First-principles data

Task: estimate the r2SCAN meta-GGA result for a (0001) slab of rhombohedral MgIn2Sn2Sb2 (magnesium indium tin antimonide) (R-3m, No. 166).
Answer: work function 3.74 eV

Q: What does r2SCAN meta-GGA give for cubic Ta3W intermetallic (Pm-3n, No. 223)?
A: The bulk modulus is 228 GPa.

Task: estimate the DD-r2SCANH result for orthorhombic aluminum orthophosphate (Pnma, No. 62).
Answer: calculated band gap 10.72 eV
When AlPO4 (phase not stated) is measured, the optical gap is 8.1 eV.

Task: estimate the r2SCAN meta-GGA result for Hf2VAu (R-3m).
Answer: density 13.24 g/cm³, energy above competing phases 80 meV/atom, cohesive energy 5.47 eV/atom and states at Fermi level 0.66 per eV per atom

Q: What does r2SCAN meta-GGA give for hexagonal CrZnP2 (chromium zinc phosphide) (P6_3/mmc, No. 194)?
A: The density is 4.94 g/cm³, the cohesive energy is 3.12 eV/atom and the states at Fermi level is 0.325 per eV per atom.

Q: What does r2SCAN meta-GGA give for FeN (P42/mmc)?
A: The formation energy is -0.03 eV per atom.

Task: estimate the r2SCAN meta-GGA result for tetragonal Cu3TaO4 (copper tantalum oxide) (I-42m, No. 121).
Answer: density 7.26 g/cm³, energy above competing phases 260 meV/atom, cohesive energy 5.26 eV/atom and states at Fermi level 0.12 per eV per atom

Task: estimate the r2SCAN meta-GGA result for monoclinic CsCuHfS3 (cesium copper hafnium sulfide) (P2_1/m, No. 11).
Answer: net magnetic moment 0.00 μB per atom